Computed values

Crystal; Case; Functional; Remark; Thermodynamic charge-state transition energy (-1/-2) measured from the valence band top of 4H-SiC [eV]
Ti on Si's site near the interface of SiO2 on the polar faces of 4H-SiC; 1.3 Å into the 4H-SiC from interface 2, the C face, (000-1), of 4H-SiC against SiO2, at a site bonded to 4 C; HISS; "one site in one model; a metastable level in HSE06; includes a wider rearrangement of the stack; its depth differs with its charge"; 3.03